| formula | space group | case | method | result | measured |
|---|---|---|---|---|---|
| scheelite-type HfGeO4 | - | - | r²SCAN+D3(BJ) | calculated widest band gap in the vicinity of the Fermi level 4.735 eV; calculated gap between the highest occupied and lowest unoccupied levels 4.735 eV | - |
| SnGeS4 | No. 82 | Bi_Ge, 1-in-5 replacement | HSE06@PBE | calculated widest band gap in the vicinity of the Fermi level 1.425 eV; calculated gap between the highest occupied and lowest unoccupied levels 0.757 eV; net spin magnetisation per cell 1 μB; largest on-site spin moment 0.113 μB | - |
| wurtzite AlAs | No. 186 | neutral Al_i, calculated in a cell of 36 atoms | DFT (LDA) | calculated widest band gap in the vicinity of the Fermi level 0.784 eV; calculated gap between the highest occupied and lowest unoccupied levels 0.000 eV | undoped AlAs (cubic, F-43m): band gap = 2.16 eV (indirect) |
| In2Al3Sb5 | No. 1 | - | DFT-PBEsol | calculated widest band gap in the vicinity of the Fermi level 0.294 eV; calculated gap between the highest occupied and lowest unoccupied levels 0.294 eV | - |